Calculations on interstitial K in alpha-MoO3 (space group Pnma) (in the growth that favours it most, with chemical potentials relative to the elements of -3.43 eV for K) with r2SCAN+rVV10 with HSE06 band edges (remark: a lower state may be missing; not converged with the cell's size; not checked against measurements) yield a formation energy with Fermi level at valence band top (charge +1) of 0.50 eV and a formation energy with Fermi level in mid gap of 2.12 eV.

With r2SCAN+rVV10 with HSE06 band edges, we obtain for B on Al's site in AlSb (space group F-43m) (in the growth that favours it most, with chemical potentials relative to the elements of 0 eV for B and -0.48 eV for Al) (remark: not converged with the cell's size; not checked against measurements) a formation energy with Fermi level at valence band top (charge -1) of 3.44 eV.